Simulation summary

Compound, Theory, Remark, "Barrier along the proposed path, relative to the adsorbed reactant [eV]", E_max of the proposed path vs. gas-phase reactant [eV]
elementary step MoO2Cl2* + * → MoO2Cl* + Cl* on Mo(321), RPBE//rev-vdW-DF2, "it probably has a faster way to split; no saddle, as the path falls straight to the products", 0.25, -3.90